Computed values

formula, space group, system, theory, mean density of states in a window of roughly ±0.4 eV centred on E_F [states/eV per atom]
Mg2Pt2AlGa, P-3m1, superlattice period 2 + 2, revTPSS, 0.310
Nb2V2PdIn, Cmmm, superlattice period 1 + 1, SCAN, 0.788
Ti4Co, I4/m, -, r2SCAN, 1.211
Hf2Ga, I4/mcm, -, LAK, 0.851